Calculated properties

gas-phase dissociative electron attachment e⁻ + TeMe(vinyl) → TeMe + C2H3⁻ by B2GP-PLYP-D3(BJ)//ωB97X-D3(BJ) (remark: not checked against measurements) => thermochemical threshold Eth(0 K) 2.03 eV
gas-phase dissociative electron attachment e⁻ + CH2OMe → HCHO + CH3⁻, parent molecule: methoxymethyl radical by B2GP-PLYP-D3(BJ)//ωB97X-D3(BJ) (remark: not checked against measurements) => thermochemical threshold Eth(0 K) 0.36 eV
electron-impact dissociative attachment of CF3CHF gas forming C2HF3 and F⁻, parent molecule: 1,2,2,2-tetrafluoroethyl radical by r2SCAN-D4//ωB97X-D3(BJ) (remark: not checked against measurements) => thermochemical threshold Eth(0 K) -0.18 eV
the gas-phase dissociative ionization e⁻ + SnBrI3 → SnBrI2 + I⁺ + 2 e⁻ by CCSD(T)//ωB97X-D3(BJ) (remark: not checked against measurements) => thermochemical threshold Eth(0 K) 12.53 eV
gas-phase dissociative ionization e⁻ + InMe(NCO) → In(NCO)⁺ + CH3 + 2 e⁻ by ωB97M-V//ωB97X-D3(BJ) (remark: not checked against measurements) => thermochemical threshold Eth(0 K) 9.96 eV
gas-phase dissociative ionization e⁻ + InH2(OMe) → InH(OMe)⁺ + H + 2 e⁻ by CCSD(T)//ωB97X-D3(BJ) (remark: not checked against measurements) => thermochemical threshold Eth(0 K) 9.94 eV
reaction C2F3I(g) + e⁻ → CFI⁺(g) + CF2(g) + 2e⁻, parent molecule: trifluoroiodoethylene by CCSD(T)//ωB97X-D3(BJ) => thermochemical threshold Eth(0 K) 12.96 eV
gas-phase dissociative ionization e⁻ + n-C3F7OCF=CF2 → CF3CF2CFOCFCF2⁺ + F + 2 e⁻, parent molecule: perfluoro(propyl vinyl ether) by ωB97M-V//ωB97X-D3(BJ) => thermochemical threshold Eth(0 K) 13.23 eV
gas-phase dissociative electron attachment e⁻ + TaEtCl → TaCl⁻ + C2H5 by r2SCAN-D4//ωB97X-D3(BJ) (remark: not checked against measurements; a ground state's spin is unsure) => thermochemical threshold Eth(0 K) 2.07 eV
electron-attachment-induced fragmentation of vapor-phase FeO(OH) into Fe(OH)⁻ and neutral O by ωB97M-V//ωB97X-D3(BJ) (remark: not checked against measurements; unsure, as CCSD(T) disagrees; a ground state's spin is unsure) => thermochemical threshold Eth(0 K) 3.05 eV
gas-phase dissociative ionization e⁻ + Bi(OMe)3 → Bi(OMe)2⁺ + OCH3 + 2 e⁻ by r2SCAN-D4//ωB97X-D3(BJ) (remark: not checked against measurements) => thermochemical threshold Eth(0 K) 9.70 eV
gas-phase ion-pair formation e⁻ + Mg(EtCp) → Mg⁺ + EtCp⁻ + e⁻ by B2GP-PLYP-D3(BJ)//ωB97X-D3(BJ) (remark: not checked against measurements) => thermochemical threshold Eth(0 K) 7.71 eV
ZrF3⁻ + NH2 channel of dissociative attachment to ZrF3(NH2) in the gas phase by PBE0-D3(BJ)//ωB97X-D3(BJ) (remark: not checked against measurements) => thermochemical threshold Eth(0 K) 3.35 eV
the gas-phase dissociative electron attachment e⁻ + Ir(CO)3(NO) → Ir(CO)3 + NO⁻ by PBE0-D3(BJ)//ωB97X-D3(BJ) (remark: not checked against measurements) => thermochemical threshold Eth(0 K) 1.83 eV
gas-phase dissociative electron attachment e⁻ + HfCl2(NEtMe) → HfCl(NEtMe)⁻ + Cl by r2SCAN-D4//ωB97X-D3(BJ) (remark: not checked against measurements) => thermochemical threshold Eth(0 K) 4.87 eV
the gas-phase dissociative electron attachment e⁻ + BH2(NHtBu) → BH2 + NHtBu⁻ by B2GP-PLYP-D3(BJ)//ωB97X-D3(BJ) (remark: not checked against measurements) => thermochemical threshold Eth(0 K) 5.05 eV